Calculated properties

crystal, symmetry, system, theory, remark, ²⁹Si isotropic hyperfine coupling constant [MHz], silicon-29 dipolar hyperfine coupling constant (A∥ − A_iso)/2 [MHz]
3C-silicon carbide, #216, "point defect Cu_Si, 3C polytype, charge 0, spin 3/2, about Td symmetry, nucleus: Si with 4 C at 1.86 to 1.89 Å, 3.09 Å from the atom with the most spin, mean of 12 alike", DD-PBE0 on HSE06 geometries, the isotropic part lacks core polarization, 3.92, -0.49
beta-silicon nitride, -, "vanadium replacing Si, charge -2, spin 3/2, about Cs symmetry, nucleus: Si with 4 N at 1.64 to 1.77 Å, 2.98 Å from the atom with the most spin", HSE, the isotropic part lacks core polarization, -7.36, -0.50
diamond cubic silicon, -, "Zn_Si–Na_i, charge 0, spin 1/2, about Cs symmetry, nucleus: Si with 3 Si at 2.33 to 2.41 Å, 1 Zn at 2.71 Å and 1 Na at 2.77 Å, with the most spin", HSE, probably depends on the cell's size; the isotropic part lacks core polarization, -106, -40.1
monoclinic hafnium oxide, -, "Nb_Hf–Si_Hf, charge -1, spin 1, about C1 symmetry, nucleus: Si with 5 O at 1.69 to 1.86 Å, part of the defect, 3.26 Å from the atom with the most spin", DD-PBE0 on HSE06 geometries, the isotropic part lacks core polarization, -46.1, -1.13
zinc blende Si0.5Ge0.5, -, "point defect Co_Si, an ordered alloy, charge -2, spin 3/2, about Td symmetry, nucleus: Si with 4 Ge at 2.39 to 2.41 Å, 3.92 Å from the atom with the most spin, mean of 12 alike", HSE, "rough, as it's sensitive to the k-mesh; the isotropic part lacks core polarization", -5.58, -0.54
tetragonal HfSiO4 (hafnium silicate), #141, "point defect Cu_Hf, charge 0, spin 3/2, about Cs symmetry, nucleus: Si with 4 O at 1.57 to 1.67 Å, 3.49 Å from the atom with the most spin", HSE, "a lower, rearranged state exists; the ground state is unsure; the isotropic part lacks core polarization", 9.48, -0.24
wurtzite gallium nitride, -, "Cd_Ga–Si_Ga, charge +1, spin 1/2, about C1 symmetry, nucleus: Si with 4 N at 1.74 to 1.80 Å, part of the defect, 3.92 Å from the atom with the most spin", r2SCAN on HSE06 geometries, the isotropic part lacks core polarization, 1.45, -0.13
zircon (ZrSiO4), -, "N_O–Y_Zr, charge 0, spin 1, about Cs symmetry, nucleus: Si with 3 O at 1.58 to 1.60 Å and 1 N at 1.78 Å, 1.78 Å from the atom with the most spin", DD-PBE0 on HSE06 geometries, the isotropic part lacks core polarization, 25.1, -0.35
α-quartz SiO2, P3221, "Sn on Si's site next to Zr on Si's site, charge +1, spin 1/2, about C1 symmetry, nucleus: Si with 4 O at 1.60 to 1.61 Å, 3.38 Å from the atom with the most spin", HSE, the isotropic part lacks core polarization, 1.25, -0.39
sinoite (disilicon dinitride oxide), -, "Al_Si–B_Si, charge 0, spin 1, about C1 symmetry, nucleus: Si with 1 O at 1.62 Å and 3 N at 1.70 to 1.77 Å, 1.77 Å from the atom with the most spin", r2SCAN on HSE06 geometries, the isotropic part lacks core polarization, 14.4, 0.12
monoclinic zirconia, #14, "Si_Zr–O_i, charge -1, spin 1/2, about C1 symmetry, nucleus: Si with 4 O at 1.63 to 1.65 Å, part of the defect, 1.63 Å from the atom with the most spin", r2SCAN on HSE06 geometries, this charge is never the stable one; the isotropic part lacks core polarization, 9.06, -2.22